Simulation summary

Co1 Li6 Mn1 N4 in I222, under biaxial strain of -0.75% in the (001) plane / WC (remark: doubtful) / V/N 8.7 A^3/atom
Al1 Ga1 In1 P3 in Cm / PET-OMat-S+D3(BJ) (machine-learned potential) / bulk modulus K 77 GPa
SnWS2Se2 in P2/m / DFT-LDA / near-Fermi-level density of states (DOS, window half-width ≈ 0.2 eV) 0.411 states/eV per atom
KCaZrTaO6 in F-43m, at 8 GPa / r²SCAN / a 8.012 angstrom / mass per unit volume 5.777 g/cc / mean nearest-neighbour (NN) spacing 2.143 angstrom / minimum first-shell distance around Ca 2.833 angstrom / longest center-to-vertex distance in the Ca coordination polyhedron 2.833 angstrom / ΔV/V0 -3.889 %
Ca2 Mn1 O6 Ti1 in P4/mmm / RPBE (remark: not the ground state) / highest spin moment of any atom 2.710 μ_B
rock-salt InN in Fm-3m, on the lattice of ScN / DFT-LDA / νH 0.299 / vL (polycrystal) 7.484 km s⁻¹ / transverse acoustic velocity vT in polycrystalline form 4.007 km s⁻¹ / elastic Debye temperature θD 601.3 K; vs experiment: unstrained InN (wurtzite, P63mc): Debye temperature 660 K (calorimetric, calorimetry)
FeMnSSe in R3m / GGA-PBEsol / V/N 14.4 A^3/atom
Cu2 F8 Gd1 Na1 in I422 / PBE+U / V/N 13.3 A^3/atom
beta-platinum dioxide, under biaxial strain of +1.2% in the (001) plane / r²SCAN / energy difference ΔE with respect to the unstrained lattice 3.464 meV per atom / half-trace of the in-plane stress tensor (compression negative) 4.558 GPa
Fe1 Mg2 O5 V1 in C2 / PBE+U / highest spin moment of any atom 4.240 μ_B
Ga10 Ni2 Sc1 Y1 in Pmmm / DFT-LDA / a 4.109 angstrom / cell parameter along the b axis 6.555 angstrom / c-axis length 8.220 angstrom / mass per unit volume 7.114 g/cc / mean nearest-neighbour (NN) spacing 2.532 angstrom / minimum first-shell distance around Sc 2.835 angstrom
Al6 Cu1 Ir1 Mo1 in I4mm / PET-OMat-S (machine-learned potential) (remark: without LO-TO splitting) / highest optical phonon frequency at Γ 339 cm⁻¹
C1 Hf2 O2 in I-4m2, P = 3 GPa / GGA-PBEsol / V/N 13.8 A^3/atom
Al1 Cu1 Hf1 O6 Ti1 in R3 / GGA-PBE / enthalpy of formation -2.65 eV per atom
C6 Ni1 in P6/mmm / r2SCAN+rVV10 / V/N 8.2 A^3/atom
Pb3ZrTi2O9 in Cmmm / DFT-LDA / calculated lowest direct band-gap energy E_dir 2.056 eV